DFT results

formula; symmetry; system; theory; remark; DOS near EF (about ±0.2 eV) [states/eV per atom]
InAlAsSb; R3m; on the lattice of InGaAsSb; PBE; doubtful; 0.041